| crystal | case | theory | remark | result |
|---|---|---|---|---|
| Ge(100)-(2×1), with one SH and one H on each dimer, and every SH on the same side of the row | surface S atom (bonded to Ge, and to W of the adsorbate; 0.1 Å above the adsorbate-free surface's top heavy atom) beside the adsorbed product of the step S-H* + WF6 → S-WF5* + HF, coverage 0.78 per nm² | r2SCAN ΔSCF on r2SCAN+rVV10 geometries | its lab check passed, but had no case like this; the product may have lower forms; less sure, as electrons probably drifted into a level that the hole pulls down | S 2p3/2 binding energy (referenced to the vacuum level of the adsorbate-free surface, calibrated to one measured line) 166.88 eV |
| Al2O3 on Al0.25Ga0.75N(0001) | added S atom (bonded to 1 Al at 2.24 Å and 2 Ga at 2.26 Å; 0.6 Å into the Al0.25Ga0.75N from the interface at the N face (000-1) of Al0.25Ga0.75N) at an N dangling bond (backed by two Ga and one Al) with S in place of the N (charge 0; 0.6 Å into the Al0.25Ga0.75N from the interface at the N face (000-1) of Al0.25Ga0.75N) in a stack | HSE06 ΔSCF | atoms' shifts narrowly missed their lab check; one small model of the interface; the glass has partly ordered | sulfur 2p3/2 core-electron binding energy (ref. Al0.25Ga0.75N VBM, single-line experimental calibration) 159.91 eV |
| amorphous InGaZnO4 with an amorphous SiO2 overlayer | added S atom (bonded to 3 In at 2.47 to 2.58 Å and 1 Zn at 2.56 Å; 1.5 Å into the amorphous InGaZnO4 from the interface) at an O vacancy with added S (charge 0; 1.5 Å into the amorphous InGaZnO4 from the interface) in a stack | r2SCAN ΔSCF on HSE06 geometries | atoms' shifts narrowly missed their lab check; one small model of the interface | S 2p3/2 core-level binding energy referenced to the a-InGaZnO4 VBM (calibrated against one experimental line) 160.47 eV |
| Si(111):H with a single H on every topmost Si atom | S atom (bonded to 2 Si of the surface) of adsorbed atomic S, surface coverage 0.87 nm⁻² | r2SCAN ΔSCF on r2SCAN+rVV10 geometries | its lab check passed, but had no case like this; at best metastable, as a reacted form is lower; a bond of the surface opens | S 2p3/2 binding energy (referenced to the vacuum level of the adsorbate-free surface, calibrated to one measured line) 166.27 eV |